formula	symmetry	method	elastic Debye temperature [K]
Ga2Al2N3P	Cmm2	PET-OMat-S (machine-learned potential)	618.1
lutetium rhodium hydride (LuRhH6)	R-3m	r2SCAN	417.4
intermetallic YScZnIn	F-43m	PBEsol	288.3
Ca3BiBrCl2	P4/mmm	PBEsol	249.1
intermetallic MgYSn2	I4/mmm	PBEsol	274.2
thallium copper hafnium selenide (TlCuHfSe3)	Cmcm	PBEsol	204.8
K2ZnGeO4	I-4	PBEsol	341.8
Sr2ZnO2Cl2	I4/mmm	BLYP	311.7
ZrNb3C4	Pmmm	PBEsol	760.0
LaInCu2O4	P-3m1	PBEsol	267.2
cesium magnesium lead sulfide (Cs2MgPbS4)	I-42m	PBEsol+D3	185.6
NbMo2C2N	Amm2	PBEsol	799.5
Y2C3N6	C2/m	r2SCAN	518.7
TiSn3S6Se2	C2/m	PBEsol	265.9
intermetallic MgAuIn	F-43m	PBEsol	192.2
intermetallic MgTaIr2	P4/mmm	PBEsol	314.6